DFT results

Q: What does PBE0-D3(BJ) give for gaseous ZnMe(SiMe3)?
A: The molecular dipole moment is 0.38 D, the HOMO level is -6.31 eV, the calculated HOMO/LUMO gap, ΔE_H-L is 5.72 eV, the ZPE is 383.7 kJ/mol, the S° at T = 298 K is 436 J/(mol K) and the harmonic frequency of the strongest IR band is 865 cm-1.